{"formula": "AgTaSb2Te6", "sg": "P-1", "xc": "r2SCAN+rVV10", "calculated density [g/cm³]": 7.25, "formation energy with respect to competing phases [meV/atom]": 47, "E_coh [eV atom⁻¹]": 3.38, "total DOS at the Fermi energy [per eV per atom]": 0.54}
{"formula": "LaTi3O6", "sg": "C2/c", "xc": "r2SCAN+U", "calculated density [g/cm³]": 5.19, "formation energy with respect to competing phases [meV/atom]": 24}